Calculated properties

We ran DFT-r2SCAN on SbAlB2P4 (Pm) and found that its ρ is 3.654 g cm⁻³, its mean distance to the closest neighbouring atom is 2.106 Å, its cell parameter a is 5.950 Å, its lattice constant b is 3.477 Å, its length of lattice vector c is 6.969 Å and its ∠(a, c) of the conventional cell is 112.0 degrees.
We ran DFT-r2SCAN on CsAlSe2 (Ama2) and found that its ρ is 3.402 g cm⁻³, its mean distance to the closest neighbouring atom is 2.707 Å, its cell parameter a is 6.124 Å, its lattice constant b is 13.12 Å, its length of lattice vector c is 7.721 Å and its average bond length from Se to its 2 closest atoms is 2.394 Å.
We ran DFT-r2SCAN on Ti$_4$SbN$_2$S (P-6m2) and found that its ρ is 5.822 g cm⁻³, its mean distance to the closest neighbouring atom is 2.264 Å, its cell parameter a is 3.226 Å, its length of lattice vector c is 11.82 Å and its average distance from the Sb site to its 6 nearest neighbors is 2.852 Å.
We ran DFT-r2SCAN on Fr$_2$AsOCl$_3$F$_2$ (Cm) and found that its ρ is 4.519 g cm⁻³, its mean distance to the closest neighbouring atom is 2.331 Å, its cell parameter a is 9.912 Å, its length of lattice vector c is 7.282 Å, its ∠(a, c) of the conventional cell is 132.7 degrees and its ⟨d$_{NN}$⟩ for Cl is 2.351 Å.
We ran DFT-r2SCAN on Mg2LiTlSe4 (Cm) and found that its ρ is 4.458 g cm⁻³, its mean distance to the closest neighbouring atom is 2.558 Å, its cell parameter a is 15.58 Å, its lattice constant b is 4.249 Å, its length of lattice vector c is 7.333 Å and its ∠(a, c) of the conventional cell is 117.9 degrees.
When Pb$_2$Zn$_2$Se$_3$Te (Cm) is calculated with DFT-r2SCAN, the ρ is 6.515 g cm⁻³, the mean distance to the closest neighbouring atom is 2.593 Å, the cell parameter a is 15.53 Å, the lattice constant b is 4.175 Å, the length of lattice vector c is 7.235 Å and the ∠(a, c) of the conventional cell is 98.76 degrees.
We ran DFT-r2SCAN on TaTi$_2$Ni$_6$Al$_3$ (Immm) and found that its ρ is 7.730 g cm⁻³, its mean distance to the closest neighbouring atom is 2.537 Å, its cell parameter a is 4.158 Å, its lattice constant b is 5.879 Å, its length of lattice vector c is 12.47 Å and its average bond length from Ti to its 8 closest atoms is 2.544 Å.
When LuScSe$_2$BrCl (Pmm2) is calculated with r²SCAN+D3(BJ), the ρ is 5.051 g cm⁻³, the mean distance to the closest neighbouring atom is 2.659 Å, the cell parameter a is 3.861 Å, the lattice constant b is 5.436 Å, the length of lattice vector c is 7.726 Å and the average distance from the Se site to its 4 nearest neighbors is 2.738 Å.